formula, symmetry, system, theory, remark, result
atomic O adsorbed on Ir(111) precovered with 7.8 CO per nm², -, 1.03 nm² cell, optB88-vdW//rev-vdW-DF2, the same calculation in rev-vdW-DF2 missed its lab check on clean surfaces, "formation energy (reference species: H2O(g), H2(g)) 0.65 eV; ΔE_ads relative to the clean surface (positive = weaker adsorption) 0.26 eV"
atomic Ir adsorbed on Al/Ir-terminated IrAl(110) precovered with 15.6 Al per nm², -, 1.02 nm² cell, rev-vdW-DF2, -, work-function difference between the surface with and without the adsorbate -0.12 eV; largest harmonic frequency of the adsorbed species 152 cm-1
Ni2Al3, P-3m1, "Be on Al's site, the lowest of the inequivalent sites, rich limits set by the pure elements or spontaneous vacancies, ignoring other compounds", PBEsol on r²SCAN geometries, not checked against measurements, "Be impurity formation energy in the Ni-rich limit, referenced to bulk Be -0.11 eV; Be impurity formation energy in the Al-rich limit, referenced to bulk Be 0.93 eV"
amorphous In-Zn oxide (In:Zn = 2:1), -, "O atom (bonded to 3 In and 1 Zn; 2.75 Å from the defect) at an O vacancy holding one H (charge +1; as H on metal; the missing O was bonded to 3 In and 1 Zn; nearest metals In at 2.1 Å, Zn at 2.4 Å, In at 2.6 Å, In at 2.7 Å and In at 3.0 Å)", HSE06 on r²SCAN geometries, such values missed their lab check; a learned potential made the glass; includes a lasting rearrangement of the glass, ¹⁷O QCC (C_Q) -0.59 MHz
cubic Mo, "Im-3m, #229", "S replacing Mo at a ⟨100⟩ dislocation of edge character, ⟨100⟩(011) slip system, dislocation line along ⟨011⟩, one defect every 8.9 Å along the dislocation", r²SCAN on PBEsol geometries, this method missed its lab check in other metals, binding energy to the dislocation (positive = attractive) 3.04 eV
"Cl adatom on PF3-precovered, Si-terminated Mo3Si(110) (3.7 PF3 per nm²)", -, in-plane cell area 1.35 nm², r²SCAN+rVV10//rev-vdW-DF2, the same calculation in rev-vdW-DF2 missed its lab check on clean surfaces, binding energy to the surface (negative if bound) -3.32 eV; ΔE_ads relative to the clean surface (positive = weaker adsorption) 0.03 eV
amorphous SiO2 with 4.1 OH groups/nm², -, "Mo atom (in Cl3Mo; bonded to 3 Cl, and to 2 O of the surface) of the adsorbed product of the step O-H* + O-MoCl4* → (O)2MoCl3* + HCl (earlier: MoCl5 binds at O-H and loses Cl as HCl), surface concentration Γ = 0.69 nm⁻²", r²SCAN ΔSCF on r²SCAN+rVV10 geometries, "its lab check passed, but had no case like this; one small patch, and a learned potential made the glass; the surface is metastable, as it has a lower form; its calibration, in a metal, may not carry over; the product may have lower forms; less sure, as electrons probably drifted into a level that the hole pulls down; about the mean of a spin-split line; functionals disagree widely; less sure for a transition metal in a compound", "Mo 3d5/2 BE (vs. E_vac of the adsorbate-free surface, one-point calibration to experiment) 238.71 eV"
an O vacancy with added H near the interface of monoclinic HfO2(001) on amorphous SiO2, -, 0.7 Å into the monoclinic HfO2 from interface 1, HISS, one site in one model; the defect moves or rebonds away from this site; the passivant doesn't stay bonded at the defect; includes a wider rearrangement of the stack; its depth differs with its charge; not checked against measurements, passivation reaction energy (negative if exothermic) exchanging atoms with H2 molecules (Fermi level at mid-gap of monoclinic HfO2) -0.53 eV
"hydroxylated HfO2 (monoclinic) (-111), 2.3 terminal + 2.3 bridging OH/nm^2", -, "reaction O-Si(OEt)3* + H2O → O-Si(OH)(OEt)2* + EtOH (co-reactant's ligand exchange; following O-H* + Si(OEt)4 → O-Si(OEt)3* + EtOH; the grafted Si is bonded to two O of the surface), A = 1.31 nm² per surface cell", r²SCAN+rVV10, -, "zero-point energy correction to the activation energy from the adsorbed state -0.10 eV; ZPE correction to the transition state energy, referenced to the separated reactants 0.02 eV; change in zero-point energy on adsorption, before reaction 0.12 eV"
amorphous oxide of Ga and Zn in the atomic ratio 2:1, -, "O atom (bonded to 1 Ga and 2 Zn at 1.85 to 1.95 Å), melt-quench model no. 7, without defects", r2SCAN, "such values missed their lab check; a learned potential made the glass; the sign means little, as η is near 1", ¹⁷O QCC (C_Q) -5.17 MHz; quadrupolar asymmetry parameter η_Q 0.90
Al4Ca, I4/mmm, interstitial O next to a vacancy of Ca, PBEsol, not checked against measurements, "relative formation energy of O (most stable site = 0) under extreme Al-rich conditions, at which a native defect forms at no energy cost 0.17 eV; relative formation energy of O (most stable site = 0) under extreme Ca-rich conditions, at which a native defect forms at no energy cost 2.52 eV; E_f − E_f,min for O sites at mid-range chemical potentials 1.21 eV"
adsorbed Mg monomer on fully H-capped Si(111) (one H per topmost Si), -, -, PBEsol, the same calculation in r2SCAN+rVV10 missed its lab check on barriers, E_a for hopping along the fast-diffusion direction 0.028 eV
hydrogen interstitial (H_i) in amorphous Sn-Zn oxide with Sn:Zn = 1:1, -, "sample #3, 155 atoms", HSE06, "a learned potential made the glass; the activation energy is too high, to judge by measurements on In-Ga-Zn oxides", "E_m (long-range, from the deepest site), q = +1 1.15 eV"
bare Cu(111), -, "band of the antisymmetric C-H stretch of CH3 bonded to Si (6 modes per cell) at the reacting site after the step SiMe3(NMe2) → SiMe3* + NMe2*, 0.9 nm² cell", rev-vdW-DF2, not checked against measurements; the product may have lower forms, absolute IR intensity A per cell (E-field perpendicular to the surface) 15 km/mol
reactant complex for gas-phase oxidative addition of H2O to MoI4 to give MoH(OH)I4, -, triplet spin state, ωB97X-D3(BJ), -, O-H bond length (bond that breaks during the reaction) 0.97 Å; Mayer bond index of the O-H bond that the reaction cleaves 0.94; Mo–O separation for the bond created by the reaction 2.31 Å; molybdenum-oxygen bond order from Mayer analysis for the bond that the reaction forms 0.33; Mo–H separation for the bond created by the reaction 2.79 Å; molybdenum-hydrogen bond order from Mayer analysis for the bond that the reaction forms 0.00
tetragonal TiSrO3, "I4/mcm, #140", "Al atom occupying a Ti lattice site paired with H in an interstitial position, charge 0, atom: Al with 6 O at 1.86 to 1.95 Å, part of the defect", HSE06 ΔSCF on r²SCAN geometries, "such values missed their lab check, which had only other elements", Al 2p core-level binding energy shift relative to substitutional Al on the Ti site in charge state -1 0.08 eV
beta-Si3N4, -, "B atom occupying a Si lattice site paired with a Si-on-N antisite, at the N site with 3 Si neighbors (average distance 1.73 Å), spin moment 0 μB in the 0 charge state and 1 μB in the -1 charge state", HISS, the same atoms are lower as another defect; one charge is never the lowest (negative U); such values missed their lab check, "photon energy of vertical emission on electron capture at charge 0, if radiative 0.18 eV; Franck-Condon photoionization energy for electron release from charge -1 2.97 eV; E_em for hole capture at q = -1 (vertical, if radiative) 3.66 eV; vertical optical transition energy for hole ionization at q = 0 6.44 eV"
"hydroxylated α-Al2O3(0001), with 15.3 bridging OH per nm²", -, "Zr atom (in C7H11NZr; bonded to N and 5 C, and to 3 O of the surface) of the adsorbed product of the step O-H* + O-Zr(C5H5)(NMe2)2* → (O)2Zr(C5H5)(NMe2)* + HNMe2 (earlier: ZrCp(NMe2)3 binds at O-H and loses NMe2 as HNMe2), coverage 0.73 per nm²", PBEsol ΔSCF on r²SCAN+rVV10 geometries, not checked against measurements; the product may have lower forms; less sure for a transition metal in a compound, "ΔE_B Zr 3d5/2 relative to ZrCp(NMe2)3 in the gas phase, Zr with 3 N and 5 C neighbours -0.04 eV"
pristine Ge(100) in the p(2×2) asymmetric-dimer structure, -, "gain peak (mostly the N-C stretch of CH3 bonded to N) in the infrared difference spectrum (after less before, reacting groups only, field normal to the surface, 20 cm-1 line width) of the step Hf(NEtMe)4 → Hf(NEtMe)3* + NEtMe*, in-plane cell area of 1.3 nm²", r²SCAN+rVV10, not checked against measurements; the product may have lower forms, "IR band strength gained per cell, quoted for a single line with the same peak height 14 km/mol"
"Mg/TaC(100) (single adatom, bare surface)", -, no reaction with the surface, RPBE, the same calculation in r2SCAN+rVV10 missed its lab check, energy released on adsorbing a free atom from vacuum (positive if exothermic) 0.66 eV
baddeleyite (ZrO2), -, "C atom occupying an O lattice site paired with a Cl atom occupying an O lattice site, charge 0, spin 1/2, on the O site with 4 Zr at a mean 2.21 Å and the O site with 3 Zr at a mean 2.09 Å, about C1 symmetry, nucleus: C with 4 Zr at 2.20 to 2.31 Å and 1 Cl at 2.49 Å, part of the defect and with the most spin", r²SCAN on HSE06 geometries, this charge is never the stable one, local spin population from Voronoi analysis 0.647 electrons
reaction CH3CH2OH* → CH2CH2OH* + H* on Rh(111) precovered with 1.3 hfac per nm², -, "1.57 nm² cell, hfac: hexafluoroacetylacetonate", rev-vdW-DF2, not checked against measurements, ΔE of reaction with adsorbates at infinite separation 0.09 eV
AlN, -, "Be atom occupying an Al lattice site paired with a Ti atom occupying an Al lattice site, charge +1, spin 1/2, about Cs symmetry, nucleus: N with 3 Al at 1.89 Å, with the most spin", HSE06, -, a_iso(¹⁴N) 21.9 MHz; ¹⁴N anisotropic hyperfine constant b (A∥ = a + 2b) 35.4 MHz; ¹⁴N nuclear quadrupole coupling constant 5.79 MHz; electric field gradient asymmetry parameter 0.00; local spin population from Voronoi analysis 0.769 electrons; net s-electron spin within the atom's projector augmented-wave sphere 0.018 electrons
a 5-atom Pd cluster on Al(111), -, "lowest form found, unreacted with the surface", RPBE, "the same calculation in r2SCAN+rVV10 missed its lab check; a larger cell may hold a lower, longer shape; rests on an intact structure that is metastable against reacting with the surface", "energy released per atom when isolated adatoms aggregate into the cluster (positive if exothermic) 0.08 eV; detachment energy of one atom to an isolated adatom 0.11 eV; E_bind per atom, free-atom reference (positive = stable) 3.79 eV; E_frag (3 + 2 atoms, fragments adsorbed) 0.14 eV"